Calculated properties

Compound; Space group; Theory; Remark; Result
CuNi2C2; P-3m1; r²SCAN+rVV10; the magnetic order is undecided; "largest atomic magnetic moment 0.83 μB; spontaneous magnetization 0.31 T; absolute value of the spin polarization at E_F 65 %; energy change from FM to the most stable non-FM ordering 0.0 meV per magnetic atom"
Mn3CdS4; P3m1; r²SCAN+rVV10; -; "largest atomic magnetic moment 4.15 μB; spontaneous magnetization 0.00 T; energy change from FM to the most stable non-FM ordering -147 meV per magnetic atom"